Formula, System, Method, Remark, IR intensity per cell with the field normal to the surface [km/mol]
α-quartz SiO2(0001) surface with 9.7 geminal silanols/nm², "band of the symmetric Si-O stretch of OH bonded to Si (2 modes per cell) at the reacting site before the step O-H* + HfCl4 → O-HfCl3* + HCl, cell area 1.4 nm²", rev-vdW-DF2, "not checked against measurements; less sure, as it couples to atoms that were held", 120